YRu4Sn6 (I-42m, No. 121); r2SCAN; plasma frequency 1.46 eV; rms Fermi velocity 1.61 ×10⁵ m/s; resistivity times mean free path 39.6 ×10⁻¹⁶ Ω m²; lowest plasma frequency 1.43 eV; highest plasma frequency 1.53 eV; resistivity times mean free path along best axis 34.2 ×10⁻¹⁶ Ω m²